Task: estimate the r²SCAN + T-matrix and Boltzmann transport result for substitutional gold on the zinc site in indium gallium zinc oxide (R3m, No. 160) (ordered approximant, 1e20 defects/cc, each with charge +1, excl. free-carrier scattering, directional avg.) (remark: this method missed its lab check on dopants that give free carriers; the defect's scattering is probably a little low; the real, disordered material conducts heat much less well).
Answer: lattice thermal conductivity κ_L at 200 K 26.9 W/(m K), lattice thermal conductivity κ_L at 400 K 13.0 W/(m K) and lattice thermal conductivity κ_L at 600 K 8.87 W/(m K)